DFT results

crystal & symmetry & system & functional & remark & result \\
\hline
α-aluminum(III) oxide & R-3c & substitutional C on the Al site, spin magnetic moments of 2 and 1 μB in charge states +3 and +2, respectively & HISS & such values missed their lab check & vertical PL energy, conduction band electron captured by the defect at q = +3 7.06 eV; vertical absorption energy for exciting a valence band electron to the defect at charge +3 2.39 eV \\
rutile tin(IV) oxide & - & substitutional In on the Sn site, spin magnetic moments of 1 and 0 μB in charge states 0 and -1, respectively & HISS & such values missed their lab check & vertical PL energy, conduction band electron captured by the defect at q = 0 1.42 eV; vertical absorption energy for exciting a valence band electron to the defect at charge 0 2.63 eV \\
beta-gallium sesquioxide & - & substitutional K on the Ga site, 6-fold O-coordinated Ga site, mean distance 2.00 Å, total magnetic moment 1 μB for q = -1 and 0 μB for q = -2 & r2SCAN & one charge is never the lowest (negative U); such energies were too low in their lab check & vertical PL energy, conduction band electron captured by the defect at q = -1 1.13 eV; vertical optical ionization energy, electron to the conduction band, initial charge state -2 2.69 eV \\
rutile titanium(IV) oxide & - & substitutional Cu on the Ti site, spin magnetic moments of 4 and 3 μB in charge states +1 and 0, respectively & HISS & the same atoms are lower as another defect; depends on the cell's size; such values missed their lab check & vertical PL energy, conduction band electron captured by the defect at q = +1 1.98 eV \\
HfZrO4 (hafnium zirconate) & Pc & complex of a vacant O site and a vacant O site, first O site with 2 Hf and 2 Zr neighbours (average 2.19 Å), second O site with 2 Hf and 2 Zr neighbours (average 2.19 Å), total moment 1 μB in the +1 charge state and 0 μB in the 0 state, +1 state in a metastable structure & r2SCAN & such energies were too low in their lab check & vertical PL energy, conduction band electron captured by the defect at q = +1 0.62 eV; vertical optical ionization energy, electron to the conduction band, initial charge state 0 2.07 eV \\
monoclinic ZrO2 & P21/c & Mg on Zr's site, net spin 1 μB at charge +1 and 0 μB at charge 0 & HSE06 & the same atoms are lower as another defect; such energies were too low in their lab check & vertical PL energy, conduction band electron captured by the defect at q = +1 3.11 eV \\
4H-SiC & P63mc & P on Si's site next to a vacancy of Si, on the hexagonal site of Si and the quasi-cubic site of Si, net spin 2 μB at charge +1 and 3 μB at charge 0, in a metastable form at charge +1 & r2SCAN & the same atoms are lower as another defect; may be a broken-symmetry spin state; the spin is unsure; such energies were too low in their lab check & vertical PL energy, conduction band electron captured by the defect at q = +1 1.98 eV; vertical optical ionization energy, electron to the conduction band, initial charge state 0 2.45 eV; vertical photoluminescence energy for hole capture at charge 0 0.16 eV; vertical absorption energy for exciting a valence band electron to the defect at charge +1 0.63 eV \\
low quartz (silicon(IV) oxide) & - & complex of substitutional P on the Si site and a vacant Si site, spin state with total moment 1 μB for defect charge -2 and 0 μB for defect charge -3, metastable form of the defect at charge -3 & HSE06 & one charge is never the lowest (negative U); an unsure charge correction; such energies were too low in their lab check & vertical PL energy, conduction band electron captured by the defect at q = -2 0.35 eV; vertical optical ionization energy, electron to the conduction band, initial charge state -3 3.80 eV; vertical photoluminescence energy for hole capture at charge -3 4.02 eV; vertical absorption energy for exciting a valence band electron to the defect at charge -2 7.48 eV \\
ZB gallium monoarsenide & - & substitutional Na on the Ga site, spin magnetic moments of 1 and 0 μB in charge states -1 and -2, respectively & DD-r2SCAN & such values missed their lab check & vertical PL energy, conduction band electron captured by the defect at q = -1 0.59 eV; vertical absorption energy for exciting a valence band electron to the defect at charge -1 0.76 eV \\
wurtzite gallium mononitride & - & complex of substitutional Ge on the Ga site and substitutional Mn on the Ga site, spin magnetic moments of 3 and 4 μB in charge states +2 and +1, respectively & HSE06 & the pair isn't bound at some charges; such energies were too low in their lab check & vertical PL energy, conduction band electron captured by the defect at q = +2 2.05 eV; vertical absorption energy for exciting a valence band electron to the defect at charge +2 1.16 eV \\
monoclinic hafnium(IV) oxide & - & complex of substitutional Ba on the Hf site and substitutional F on the O site, 3-fold Hf-coordinated O site, mean distance 2.08 Å, total magnetic moment 1 μB for q = 0 and 0 μB for q = -1 & HSE06 & one charge is never the lowest (negative U); the host also self-traps holes; such energies were too low in their lab check & vertical photoluminescence energy for hole capture at charge -1 0.16 eV; vertical absorption energy for exciting a valence band electron to the defect at charge 0 2.99 eV \\
c-boron nitride & - & substitutional Mg on the B site, spin magnetic moments of 2 and 1 μB in charge states +1 and 0, respectively & DD-r2SCAN & such values missed their lab check & vertical PL energy, conduction band electron captured by the defect at q = +1 5.93 eV; vertical absorption energy for exciting a valence band electron to the defect at charge +1 0.75 eV \\
fluorite calcium difluoride & - & substitutional O on the F site, spin magnetic moments of 0 and 1 μB in charge states +1 and 0, respectively & DD-r2SCAN & a lower electronic state was found; such values missed their lab check & vertical PL energy, conduction band electron captured by the defect at q = +1 2.33 eV; vertical absorption energy for exciting a valence band electron to the defect at charge +1 10.44 eV \\
c-elemental silicon & - & Pt at an interstitial site, spin magnetic moments of 1 and 0 μB in charge states +1 and 0, respectively & HSE06 & such energies were too low in their lab check & vertical PL energy, conduction band electron captured by the defect at q = +1 1.00 eV; vertical absorption energy for exciting a valence band electron to the defect at charge +1 0.14 eV \\
bixbyite diindium trioxide & Ia-3 & substitutional Ag on the In site, 6-fold O-coordinated In site, mean distance 2.18 Å, total magnetic moment 1 μB for q = +1 and 0 μB for q = 0, metastable configuration for q = 0 & HSE06 & a lower electronic state was found; such energies were too low in their lab check & vertical PL energy, conduction band electron captured by the defect at q = +1 0.61 eV; vertical optical ionization energy, electron to the conduction band, initial charge state 0 2.33 eV \\
rock salt magnesium monoxide & - & substitutional C on the O site, spin magnetic moments of 0 and 1 μB in charge states +6 and +5, respectively & DD-r2SCAN & it has rearranged away from the named sites; one charge is never the lowest (negative U); an unsure charge correction; such values missed their lab check & vertical PL energy, conduction band electron captured by the defect at q = +6 5.27 eV; vertical absorption energy for exciting a valence band electron to the defect at charge +6 3.35 eV \\
wurtzite zinc monoxide & - & substitutional Pb on the Zn site, spin magnetic moments of 0 and 1 μB in charge states +2 and +1, respectively & HISS & such values missed their lab check & vertical PL energy, conduction band electron captured by the defect at q = +2 0.82 eV; vertical optical ionization energy, electron to the conduction band, initial charge state +1 2.88 eV; vertical photoluminescence energy for hole capture at charge +1 0.59 eV; vertical absorption energy for exciting a valence band electron to the defect at charge +2 2.64 eV \\
zinc blende ZnS & - & substitutional Ti on the Zn site, spin magnetic moments of 0 and 1 μB in charge states +2 and +1, respectively & DD-r2SCAN & such values missed their lab check & vertical PL energy, conduction band electron captured by the defect at q = +2 2.60 eV; vertical optical ionization energy, electron to the conduction band, initial charge state +1 3.62 eV; vertical photoluminescence energy for hole capture at charge +1 0.31 eV; vertical absorption energy for exciting a valence band electron to the defect at charge +2 1.33 eV \\
rhombohedral LaAlO3 & R-3c & Sr on La's site, net spin 1 μB at charge 0 and 0 μB at charge -1 & HSE06 & such energies were too low in their lab check & vertical PL energy, conduction band electron captured by the defect at q = 0 4.28 eV; vertical absorption energy for exciting a valence band electron to the defect at charge 0 1.19 eV \\
wurtzite AlN & P63mc & Pt on Al's site, net spin 2 μB at charge +1 and 3 μB at charge 0 & DD-r2SCAN & such values missed their lab check & vertical PL energy, conduction band electron captured by the defect at q = +1 3.81 eV; vertical optical ionization energy, electron to the conduction band, initial charge state 0 5.43 eV; vertical photoluminescence energy for hole capture at charge 0 1.22 eV; vertical absorption energy for exciting a valence band electron to the defect at charge +1 2.83 eV \\
alpha-SnO & P4/nmm & vacancy of O, net spin 1 μB at charge +1 and 0 μB at charge 0 & DD-r2SCAN & one charge is never the lowest (negative U); such values missed their lab check & vertical PL energy, conduction band electron captured by the defect at q = +1 0.22 eV; vertical absorption energy for exciting a valence band electron to the defect at charge +1 0.84 eV \\
zinc-blende GaP & F-43m & Ga on P's site, net spin 3 μB at charge +1 and 2 μB at charge 0 & HISS & the spin is unsure; such values missed their lab check & vertical PL energy, conduction band electron captured by the defect at q = +1 1.57 eV; vertical optical ionization energy, electron to the conduction band, initial charge state 0 2.24 eV; vertical photoluminescence energy for hole capture at charge 0 0.31 eV; vertical absorption energy for exciting a valence band electron to the defect at charge +1 0.97 eV \\
beta-Si3N4 & P63/m & Hf on Si's site next to Mg on Si's site, net spin 0 μB at charge 0 and 1 μB at charge -1 & r2SCAN & such energies were too low in their lab check & vertical PL energy, conduction band electron captured by the defect at q = 0 1.49 eV; vertical absorption energy for exciting a valence band electron to the defect at charge 0 3.50 eV \\